Task: estimate the DFT-PBEsol result for an Y2BC2(103) slab in I4/mmm.
Answer: surface formation energy 1.83 J m-2

Q: What does TASK give for Na2ThAs2 in P-3m1?
A: The TASK-calculated energy separation between the lowest direct gap and the fundamental gap is 0.24 eV.

Q: What does DFT-r2SCAN give for Pd7Au2O10 in P-1?
A: The E_form is -0.45 eV atom⁻¹.

Q: What does r²SCAN, for the best-conducting or the mean polarisation give for HfN in P63/mmc?
A: The lowest plasmon energy for the most conductive or the average polarisation is 3.44 eV.

Task: estimate the r²SCAN+DMFT at 600 K with no U on the anions result for CuNiVO4 in Cmcm (double counting: following, bands: r2scan, kelvin: 600, wavelength: 633).
Answer: PM-phase bandgap E_g in the DMFT calculation of optical spectra 2.0 eV, DMFT reflectance at 633 nm 23 %, DMFT absorption coefficient at 633 nm 0.0 per μm, E(α = 5 μm⁻¹) in DMFT (insulator) 2.2 eV and solar absorptance α_s of the 200 nm insulating film (DMFT) 31 %

Q: What does DFT-HSE06 give for AgSi2P3 in Cc?
A: The calculated VBM–CBM gap is 0.87 eV.

Q: What does r²SCAN+rVV10 give for VW2Se2S2 in P-1?
A: The shear modulus G is 70 GPa and the Young's modulus is 170 GPa.

Task: estimate the a photodiode's simulation (drift-diffusion, with HSE06's gap and AMSET on r²SCAN's bands) result for MgSnN2 (magnesium tin nitride) in Cmmm (wavelength: 470, thickness: 500, diameter: 20, bias: 1.2, gap: HSE06, bands: semilocal).
Answer: photodiode 3 dB bandwidth 46.86 GHz, quantum efficiency under 470 nm illumination 97 %, bandwidth-efficiency product 45.37 GHz and saturation photocurrent per unit area 9062.3 A/cm²

Q: What does r²SCAN+rVV10 give for Li3Y4MgSn4Bi4 in Amm2?
A: The energy width of the hyperbolic regime is 0.00 eV, the CIELAB chroma C*_ab is 6, the L* value is 79, the CIELAB a* is 0.00, the b* (yellowness/blueness) is 6 and the lowest principal plasma energy is 1.24 eV.

Task: estimate the r²SCAN+rVV10 result for pyrite-type MgTe2 in Pa-3.
Answer: net magnetic moment μ 0.00 Bohr magnetons per atom

Task: estimate the AMSET without the carriers' screening of phonons (r²SCAN's bands fitted to HSE06's, with spin-orbit coupling) result for ordered Mg0.25Cd0.75Se in P-43m.
Answer: μ_h (AMSET, 600 K) 9 cm²/(V s), maximum p-type power factor at 600 K from AMSET 8.7 μW/(cm K²), AMSET-predicted Seebeck coefficient α at n_h = 10¹⁹ cm⁻³ and T = 600 K 437 μV K⁻¹, peak p-type ZT at 600 K with an assumed lattice thermal conductivity 0.38, second-best-axis μ_p at 600 K computed with AMSET 9 cm²/(V s) and polar optical phonon scattering rate of holes in the pure crystal at 600 K 208.7 per ps

Q: What does DFT-r2SCAN give for Na2SnNb3O9 in C2/c (no spin)?
A: The density ρ is 5.19 g/cm³, the cohesion energy is 5.88 eV atom⁻¹ and the total DOS at the Fermi energy is 0.166 per eV per atom.

Task: estimate the r²SCAN+U result for CrRu(BO3)2 in R-3.
Answer: maximum local magnetic moment 2.48 Bohr magnetons, magnetic polarization J 0.26 T and lowest energy among non-FM spin configurations, referenced to FM -29 meV per magnetic atom

Q: What does DFT-HSE06 give for NaBiSe2 in C2/c (carriers: electrons)?
A: The m_e* (HSE06, lightest direction) is 0.09 mₑ, the maximum eigenvalue of the electron effective mass tensor at the HSE06 level is 5.03 mₑ, the assured DOS mass m_d* for electrons from HSE06 is 0.48 mₑ, the n-type Fermi surface complexity factor N_v*K* from HSE06 is 5, the assured Fermi surface complexity factor for electrons from HSE06 is 5 and the min[E_CB2(k) − E_CB1(k)] for k near the CBM (HSE06) is 0.43 eV.

Task: estimate the DFT-r2SCAN result for a Rb2Zn2Sb2I(001) slab in I4/mmm.
Answer: work function Φ 5.29 eV

Task: estimate the r²SCAN+rVV10 result for Cs2CdSnSe4 in C2/c.
Answer: shear modulus G 8 GPa and Young's modulus 22 GPa

Task: estimate the r²SCAN+rVV10 result for Cs2TlP7 in Cm.
Answer: bulk modulus K 16 GPa

Q: What does r²SCAN+rVV10 give for ZnGa2SiSb4 in I-42m?
A: The E_form is -0.10 eV atom⁻¹.

Q: What does r²SCAN+rVV10 give for CaCo2O4 in Pnma?
A: The E_form is -1.97 eV atom⁻¹.

Q: What does Meep, on r²SCAN give for SrRh2Si2 in I4/mmm?
A: The wire-grid PER at 365 nm is 25.1 dB and the 365 nm transmittance as a wire-grid polarizer is 65 %.

Q: What does DFT-r2SCAN give for NaBiTe2 in Fd-3m?
A: The E_form is -0.65 eV atom⁻¹.

Q: What does r²SCAN+U give for MgNi3O4 in Pm-3m?
A: The calculated VBM–CBM gap is 3.53 eV.

Q: What does r²SCAN+U give for Bi4Cr3RhO12 in R3?
A: The atomic volume is 12.1 Å^3/atom.

Task: estimate the DFT-r2SCAN result for Ta2NbMoCN3 in P3m1.
Answer: atomic volume 10.7 Å^3/atom